Calculated properties

Q: What does DFT-PBEsol give for Al3Cu2Pt (Fmm2) (at 4.5 GPa)?
A: The volume is 13.6 A^3/atom.

Task: estimate the DFT (r2SCAN) result for a sheet of BiTeI (-1% biaxial strain in its plane) (remark: doubtful).
Answer: electron affinity 4.29 eV